Calculated properties

compound; method; interfacial binding energy (E_b) [meV Å⁻²]; interlayer spacing [Å]; interface dipole (ID) [eV]
bilayer with SrFI on top of PdSe2; r²SCAN+rVV10; 10.4; 3.55; -0.110